Q: What does r2SCAN with HSE06 band edges give for a phosphorus substitutional on silicon in wurtz-stannite Cu2CdSiSe4?
A: The zero-phonon transition energy for hole capture by the q = 0 defect is 1.04 eV, the relaxation energy for hole capture in charge state 0 is 0.22 eV, the average phonon energy ⟨ħω⟩ for hole trapping at a defect of charge 0 is 18 meV, the lower bound on the electron–phonon coupling strength (Huang–Rhys S) for hole capture at defect charge 0 is 12.1, the ΔE_b (classical, nonradiative hole capture, q = 0) is 0.74 eV and the peak emission energy E_em for hole capture at charge 0 (if radiative) is 0.81 eV.

Task: estimate the r2SCAN+rVV10 result for the (10-10) surface plane of RbMgCl3 (rubidium magnesium trichloride) in P63/mmc, No. 194 (top layer a half-occupied layer of Rb2Cl2, then 2 Cl, from the bulk band edges).
Answer: ionisation energy 6.82 eV

Q: What does r2SCAN meta-GGA give for CoSi3P3 in P21?
A: The volume is 15.3 Å3/atom.

Q: What does HSE06 hybrid DFT give for interstitial Bi in Ca2Bi2Se5 in P-3m1 (remark: further charges may be stable)?
A: The transition level ε(+3/+2) measured from the VBM is 1.39 eV, the transition level ε(+3/+2) measured down from the CBM is 0.05 eV, the transition level ε(+2/+1) measured from the VBM is 1.42 eV, the transition level ε(+2/+1) measured down from the CBM is 0.02 eV, the transition level ε(+1/0) measured from the VBM is 1.44 eV and the donor ionization energy (+1/0) is 0.00 eV.

Task: estimate the r2SCAN+rVV10 result for Cs2Ge2Se5 in C2/c, No. 15.
Answer: shortest Ge–Se bond length 2.26 Å and shortest Cs–Se bond length 3.50 Å

Q: What does r2SCAN meta-GGA give for the (110) surface of Sc2Ni2In in P4/mbm (ending in half a plane of In over Sc)?
A: The change in distance of the outermost In atoms from the slab midplane on relaxation is -0.07 Å.

Q: What does r2SCAN meta-GGA give for an intermetallic SrPdCuAl(10-11) slab in R3m, No. 160 (top layer a half-occupied layer of Al, then Pd)?
A: The work function is 3.86 eV.

Task: estimate the HSE06 hybrid DFT result for MnTa2S6 (manganese tantalum sulfide) in C2/m, No. 12.
Answer: theoretical E_g (1L) 0.57 eV

Task: estimate the r2SCAN with HSE06 band edges result for Mg on Cu's site in LaCuS2 in P21/c (in the growth that favours it most) (remark: further charges may be stable).
Answer: defect formation energy ΔH_D,q (q = +1, E_F = E_V) -0.07 eV and defect formation energy ΔH_D,q (q = 0, E_F = E_V) 2.10 eV

Q: What does r2SCAN meta-GGA give for the (01-12) surface plane of Sr7Ru6O21 (strontium ruthenium oxide) in R3, No. 146 (top layer SrO (out of SrO2), then SrO2 and Ru)?
A: The work function is 3.34 eV.

Q: What does HSE06 hybrid DFT give for a complex of a germanium substitutional on aluminum and a silicon substitutional on aluminum in alpha-aluminum(III) oxide?
A: The transition level ε(+2/0) measured from the VBM is 5.11 eV, the transition level ε(+2/0) measured down from the CBM is 3.00 eV, the transition level ε(0/-2) measured from the VBM is 6.65 eV and the transition level ε(0/-2) measured down from the CBM is 1.45 eV.

Q: What does HSE06 hybrid DFT give for interstitial phosphorus diffusion in α-quartz silicon(IV) oxide (+1 charge state) (remark: The lowest form's or the saddle's largest moves, in the smaller cell and then in HSE06, add up to over 0.8 Å, so HSE06's value is less sure)?
A: The energy barrier for migration along [0 0 1] is 1.02 eV.

Q: What does r2SCAN meta-GGA give for a neutral missing germanium atom in Fe2AlGe (iron aluminum germanide) in Fm-3m, No. 225 (Ge-rich) (remark: ends as Fe on Ge's site beside a vacancy of Fe)?
A: The E_f is 0.02 eV.

Q: What does r2SCAN meta-GGA give for the (210) surface of MgRu2Ga2 in P4/mbm (ending in half a plane of Mg over Ga)?
A: The mean tensile surface stress (τ_11 + τ_22)/2 is 2.3 N/m.

Q: What does r2SCAN with HSE06 band edges give for a sulfur substitutional on oxygen in AuAsO4 in C2/c, No. 15 (site 8f at 0.02 0.23 0.07, in equilibrium with the phases into which the crystal would decompose)?
A: The defect formation energy ΔH_D,q (q = +2, E_F = E_V) is 4.68 eV, the defect formation energy ΔH_D,q (q = +1, E_F = E_V) is 4.08 eV and the defect formation energy ΔH_D,q (q = 0, E_F = E_V) is 4.94 eV.

Task: estimate the HSE06 hybrid DFT result for a missing sulfur atom in ordered Hg0.75Cd0.25S in I-42m, No. 121 (remark: further charges may be stable).
Answer: transition level ε(+2/+1) measured from the VBM 0.81 eV, transition level ε(+2/+1) measured down from the CBM 0.01 eV, transition level ε(+1/0) measured from the VBM 0.82 eV and donor ionization energy (+1/0) 0.00 eV

Task: estimate the HSE06 hybrid DFT result for a complex of a phosphorus substitutional on nitrogen and a scandium substitutional on gallium in wurtzite gallium mononitride in P63mc, No. 186.
Answer: total magnetic moment in charge state +1 1 μ_B and total magnetic moment in charge state 0 0 μ_B

Q: What does r2SCAN meta-GGA give for a K2Nb3O5Cl7(100) slab in C2/c, No. 15 (top layer K, then 3 Cl)?
A: The γ_surf is 0.09 J m⁻².

Q: What does r2SCAN with HSE06 band edges give for a lithium substitutional on magnesium in rutile magnesium difluoride (remark: further charges may be stable)?
A: The emission linewidth at 300 K for electron capture by the 0 charge state is 0.88 eV.

Q: What does r2SCAN with HSE06 band edges give for a gold-on-zinc antisite in ZnAu2F8 (zinc gold fluoride) in P21/c, No. 14 (in the growth that favours it most)?
A: The energy of defect formation with the Fermi level at the gap centre is 0.26 eV.

Task: estimate the DD-RSH-CAM result for a chlorine substitutional on oxygen in PdSeO3 (palladium(II) selenite) in C2/m, No. 12 (site 4i at 0.11 0 0.87).
Answer: transition level ε(+1/0) measured from the VBM 2.06 eV and donor ionization energy (+1/0) 1.67 eV

Q: What does r2SCAN meta-GGA give for the (001) surface plane of Sr3CuFe2O8 (strontium copper iron oxide) in Pmmm, No. 47 (top layer FeO2, then Sr)?
A: The work function is 6.10 eV.

Q: What does r2SCAN with HSE06 band edges give for V on Cu's site in Cu3PS4 in Pmn21 (site 2a at 0 0.15 0)?
A: The PL band width W(300 K) for hole capture by the 0 state is 0.37 eV.

Q: What does HSE06 hybrid DFT give for the (110) surface of MnF4 in I41/a (ending in half a plane of F over half a plane of F, F and F, from the bulk band edges)?
A: The ionisation energy is 12.74 eV.